Calculated properties

Q: What does HSE12s give for a neutral Pb vacancy in Sr3PbTe4 (Pmmm) (32-atom cell)?
A: The calculated max. energy gap near E_F is 1.456 eV, the net magnetic moment of the simulation cell (spin only) is 2 μB and the maximum local spin moment is 0.365 μB.